DFT results

Within HSE06, Ti in an interstitial position (Ti_i) in diamond-cubic Ge (at the measured lattice, charge +1, spin 3/2, about Td symmetry, nucleus: Ge with 4 Ge at 2.45 Å, 6.19 Å from the atom with the most spin, mean of 12 alike) is found to have a local spin population from Voronoi analysis of 0.004 electrons, a s-projected spin magnetization within the atom's PAW sphere of 0.001 electrons and an atomic p spin population ρp (PAW sphere) of 0.001 electrons.

V_O near the amorphous-Al2O3/ZnO(11-20) interface (interface 2, depth 2.3 Å into a-Al2O3, 3 aluminum neighbors) was studied in r2SCAN (remark: one site in one model; one charge is only metastable; not converged with the cell's size; the same calculation in HSE06 missed its lab check), where its +1/0 trap level above the ZnO valence band edge equals 1.83 eV.

gaseous Ru(MeCp)(CH3) was studied in ωB97X-D3(BJ), where its total dipole moment equals 1.32 D.

An F atom (bonded to C of the surface) of reacted XeF2 (split into Xe (with no bond to the surface), CH3F (with CH3 from the slab, with no bond to the surface) and F (on Si)) on CH3-terminated Si(111) (one CH3 per surface Si atom) (coverage = 0.87/nm2) was studied in PBEsol ΔSCF on r²SCAN+rVV10 geometries (remark: its lab check passed, but had no case like this; other products may be lower), where its EB(F 1s) (adsorbate-free surface E_vac = 0, calibrated to one experimental line) equals 691.41 eV.

Within r²SCAN+rVV10, the band of the O-H stretch of hydrogen-bonded OH bonded to Si (2 modes per cell) at the reacting site before the step Hf-O-H* + InMe3 → Hf-O-InMe2* + CH4 (earlier: HfCl4 binds at O-H and loses Cl as HCl, then H2O replaces the grafted group's Cl with OH, releasing HCl (three times)) on α-cristobalite SiO2(101) with 4.9 single silanols per nm² (1.6 nm² cell) (remark: such values missed their lab check in r2SCAN+rVV10) is found to have a harmonic vibrational frequency (intensity-weighted average) of 3338 1/cm and a harmonic wavenumber after deuteration (H → D) of 2438 1/cm.

An Al atom (bonded to 5 O at 1.81 to 1.95 Å; bonded to the added O; 3.0 Å into the amorphous Al2O3 from the electrode's outer plane) at interstitial O (1.3 Å outside the electrode's outer plane) in a stack of amorphous Al2O3 between W(110) electrodes with 6.2 more O per nm² was studied in LAK ΔSCF on r²SCAN geometries (remark: atoms' shifts narrowly missed their lab check; one small model of the interface; the stack has a lower, rebuilt form; the shift's zero is unsure by a few tenths of an eV; the frozen core made Al's shifts 12% off in test molecules), where its Al 2p CLS vs. the mean BE 3–5.5 Å from the metal in defect-free a-Al2O3 equals -0.01 eV.

the Si–N bond-breaking reaction of Si(OH)3-NHSi(OH)3 (a cluster representing silicon nitride) with HF and H3PO4 in water (3 extra explicit H2O, [preassociated etchant] = 1 M, associative mechanism) was studied in ωB97M-V/SMD//B3LYP-D4 (remark: this method missed its lab check; in ωB97M-V/SMD it lies below a neighboring minimum, so is no barrier from that side), where its free energy of TS1 with respect to the isolated reactants at 25 °C (Si–F formation with 2 H transfers) equals 27.5 kJ/mol.

Within LC-ωPBE-D3(BJ)/SMD//B3LYP-D4, Si–O bond cleavage by H3PO4 in the low-k organosilicate cluster model Si(CH3)F2-OSiH3 in aqueous solution (plus 3 explicit H2O, etchant conc. 1 M, proceeding associatively) (remark: this method missed its lab check; the change with temperature is unreliable) is found to have a log10(k_Eyring/s⁻¹) per bond at 80 °C with 1 mol/L etchant of 1.4 and a log10(k_Eyring/s⁻¹) per bond at 160 °C with 1 mol/L etchant of 1.5.

CH2C(OH)CHCO(ads) → CH2C(O)CHCO(ads) + H(ads) on the Pt(111) surface was studied in RPBE//rev-vdW-DF2 (remark: not checked against measurements), where its reaction energy with each species adsorbed separately equals 0.30 eV.

Within LAK on r²SCAN geometries, bulk InAs (F-43m) in which 1.56% of the indium sites are occupied by yttrium (impurity density 2.8×10²⁰ cm⁻³) (periodically arranged neutral impurities, cell dimensions from r2SCAN+rVV10 for the undoped crystal, no spin-orbit interaction) (remark: not checked against measurements) is found to have a ΔEV on doping (host-core aligned) of -0.029 eV, a valence-band-edge spectral weight after doping of 98 %, an Y contribution to the valence band maximum of 0.9 %, a doping-induced conduction band edge shift (aligned at the host cores) of 0.039 eV, an unfolded spectral weight of the conduction band minimum of 97 % and an Y contribution to the conduction band minimum of 0.2 %.

Within HSE06, Zn on Al's site in rhombohedral LaAlO3 (space group R-3c) (in its lowest form at each charge) (remark: rough, as the host's stress is far from linear; the supercell may bias an open shell's anisotropy; it may have changed its form; not checked against measurements) is found to have a Fermi level above EV at which the stable charge state changes between +1 and 0, for a hydrostatic volume change of -1.5% of 0.359 eV and an ε(+1/0) − E_VBM at +2% biaxial (001) strain of 0.363 eV.

Within rev-vdW-DF2 on r²SCAN+rVV10 geometries, the reaction Ga-O + NH3 → Ga-NH2 + H-O of one molecule with one Ga-O bond in amorphous InGaZnO4 (at one 1.84 Å bond picked as typical, with the attacked Ga bonded to 4 O, and the leaving O to 2 Ga and 1 Zn at angles of 111° and 113° to the bond) (remark: barely checked against measurements; a learned potential made the glass; other bonds change too; probably about 0.2 eV too low, to judge by coupled cluster on molecules; the search is unsure in glasses with a metal; the attacked bond doesn't fully break) is found to have a transition state energy ETS (referenced to the free gas and pristine glass) of 2.87 eV.

Within PBEsol on r²SCAN+rVV10 geometries, a free-standing (101) film of 6 cation layers cut from tetragonal (P42/nmc) ZrO2 (indexed on a 3.6 × 3.6 × 5.2 Å cell, bare, doped with 1 Zn for Zr and 1 O vacancy per 45 Å² cell, dopants in the outermost cation layer) (remark: not checked against measurements; the doped film is only metastable) is found to have a Zn incorporation energy (source: wurtzite ZnO, sink: monoclinic ZrO2) of 0.344 eV per Zn and a change in E_vac(dopant side) − E_vac(far side) due to doping of -0.01 eV.

Within RPBE//rev-vdW-DF2, I elimination from adsorbed SiIOCH3 to adsorbed SiOCH3 on Si-terminated ZrSi2(021) (lattice axes c < a < b) (remark: not checked against measurements) is found to have a reaction energy with each species adsorbed separately of -0.84 eV.

SiCl3OC(CH3)(CHC(CH3)(O))* → acac* + SiCl3* over ScSi(010), Sc/Si termination, axes c < a < b (acac: acetylacetonate) was studied in optB88-vdW//rev-vdW-DF2 (remark: the same calculation in rev-vdW-DF2 missed its lab check; the path may rise further; it probably has a faster way to split; only an estimate, as no saddle converged), where its transition-state energy relative to the gas-phase reactant equals -3.56 eV.

Within ωB97X-D3(BJ), the transition state of the gas-phase reaction RuCp2 + Si(NH2)(OSiH3)3 → Ru(NH2)Cp + Si(OSiH3)3(cyclo[CHCHCHCHCH]) (singlet path, step 1 of 2; second reactant: a molecular model of an amino group on oxide; surface modeled: silicon oxynitride) (remark: another of the model's groups binds in the highest saddle, which may lie too low) is found to have a magnitude of the imaginary vibrational frequency of 173 1/cm and a Hirshfeld group charge Q of the atoms originating from the first reactant of 0.24 e.

Within optB88-vdW//rev-vdW-DF2, the reaction Rh(CH2CHCH2)* + H* → Rh* + CH3CHCH2* on Rh(100) (remark: this method puts whole depositions too far uphill) is found to have a reaction energy with each species adsorbed separately of 0.26 eV.

Within rev-vdW-DF2, the reaction RuCl4* → RuCl3* + Cl* on Al-terminated RuAl(100) precovered with 2.8 CH3CH(CH2)CH3 per nm² (1.07 nm² cell) (remark: this method missed its lab check on clean surfaces' barriers) is found to have a transition-state energy relative to the gas-phase reactant of -5.11 eV and a ΔETS relative to the clean surface (gas-phase reference for both) of 1.20 eV.

the reaction N2O* → N2* + O* on Ru(0001) precovered with 2.9 CH2CHCH2 per nm² (1.02 nm² cell) was studied in rev-vdW-DF2, where its transition-state N–O bond length for the bond being broken equals 1.68 Å, its ν_imag of the transition state (magnitude, slab frozen) equals 423 1/cm, its Bader charge on the adsorbate in the transition state (net) equals -1.30 e and its ΔZPE‡ (forward) equals -0.03 eV.

Within ωB97M-V/C-PCM//B3LYP-D4, the reaction in water of the OH⁻ anion with the silicon nitride model compound Si(NH2)3-NH2 to break the Si–N bond (with 1 more explicit water and 1 M etchant, adduct-forming associative path) (remark: this method missed its lab check; with so few waters the barrier may be far off; ωB97M-V's Si-N barriers are far below those from measured etch rates) is found to have a free energy of activation ΔG_act (25 °C, max. rise from reactants or any prior minimum) of 49.9 kJ/mol and a log10(k_Eyring/s⁻¹) per bond at 25 °C with 1 mol/L etchant of 4.1.

An O atom (bonded to 2 In and 1 Ga; 2.82 Å from the defect) at interstitial H (charge -1; as H on metal; nearest metals In at 1.8 Å, In at 1.9 Å, Zn at 2.8 Å, Ga at 2.9 Å and Zn at 3.2 Å) in a-InGaZnO (In:Ga:Zn = 5:1:3) was studied in r2SCAN (remark: such values missed their lab check; a learned potential made the glass; usually not the lowest form at this charge), where its C_Q (e²qQ/h) of ¹⁷O equals 5.23 MHz and its quadrupole asymmetry parameter η equals 0.21.

An F atom (in F6W; bonded to W; one of 2 alike) of reacted WF6 (split into F5W (on O and Zn) and F (on Zn)) on fluorinated wurtzite ZnO(10-10) with 11.9 F per nm² (coverage = 0.75/nm2) was studied in r²SCAN on r²SCAN+rVV10 geometries (remark: the surface is metastable, as it has a lower form; other products may be lower; less sure, as electrons probably drifted into a level that the hole pulls down), where its final-state Bader charge of F, including the core-hole charge equals 0.07 e and its adsorbate's uptake of Bader electrons in response to core ionisation (overstates the charge transfer) equals 0.27.

one hydrogen atom introduced into the amorphous W4N structure (mean across supercells, equilibrium occupancy θ = 0.5 at the most stable site, ideal H2 gas) was studied in RPBE on rescaled r²SCAN geometries (remark: not checked against measurements; a learned potential made the glass), where its log10 gas pressure (bar, 25 °C) equals 5.6, its log10 gas pressure (bar, 100 °C) equals 5.8 and its log10 gas pressure (bar, 400 °C) equals 6.3.

Within r2SCAN, Al on Sc's site next to F on O's site in cubic Sc2O3 (space group Ia-3) (charge -1, on the Sc site with 6 O at 2.12 Å) is found to have a 2-atom average of the O net atomic charge (Bader) at 2.0 Å from the defect center of -1.47 e, a 2-atom average of the O net atomic charge (Bader) at 2.2 Å from the defect center of -1.46 e, a Bader charge of one Sc atom 2.7 Å from the defect center (lower value of the 2 types at that distance) of 1.77 e, a Sc QTAIM charge (single atom, 2.7 Å from the defect centre, higher-valued of 2 site types there) of 2.06 e, a net atomic charge from Bader analysis for one O atom 2.8 Å from the center of the defect of -1.48 e and a net atomic charge from Bader analysis for one Sc atom 3.0 Å from the center of the defect of 1.68 e.